DFT results

Compound & Symmetry & Case & Method & Remark & ω_max(Γ) [1/cm] \\
\hline
GaFe2Ge & No. 225 & - & DFT (r2SCAN) & without LO-TO splitting & 253 \\
Mo4CoNb & No. 65 & on the lattice of NbWMo4 & DFT (PBEsol) & without LO-TO splitting & 232 \\
Nb2MoTaTi2C6 & No. 5 & - & DFT (r2SCAN) & without LO-TO splitting & 716 \\
ordered Ca0.5Sr2.5As2 & No. 164 & - & PET-MAD-S 1.6 (machine-learned potential) & without LO-TO splitting & 176 \\
Ba2Al4Si3Sn & P-4m2 & - & hybrid DFT (HSE06) & without LO-TO splitting & 349 \\
SnNiCa & No. 129 & - & DFT (PBEsol) & without LO-TO splitting & 205 \\
InSc2N3 & No. 71 & - & DFT (PBEsol) & without LO-TO splitting & 547 \\
Sn2OF2 & No. 12 & - & rVV10 & without LO-TO splitting & 587 \\